## Ti3Ir2NiIn2Al(010) surface (space group Amm2), film 19.0 angstroms in thickness
HSE results
work function: 4.3 eV

## Sc3Ni2Ga(110) surface (space group P4/mmm), film 9.0 angstroms in thickness
DFT-LDA results
work function: 3.7 eV

## Pt2PdCu3 (space group P4/mmm), (110) surface, 7.7 Å film
r²SCAN results
work function: 5.2 eV

## Ti2TaSi6(001) surface (space group C222), film 6.5 angstroms in thickness
r²SCAN results
work function: 3.9 eV

## Ba3Mg2(110) surface (space group P4/mmm), film 6.0 angstroms in thickness
GGA-PBEsol results
work function: 2.4 eV

## HfTaMn2(110) surface (space group P4/mmm), film 6.5 angstroms in thickness
DFT-LDA results
work function: 4.3 eV

## Ta3WMo8(001) surface (space group Immm), film 14.3 angstroms in thickness
r2SCAN+rVV10 results
work function: 4.2 eV

## Hf2Pd2Au(110) surface (space group Cmcm), film 9.3 angstroms in thickness
GGA-PBEsol results
work function: 3.8 eV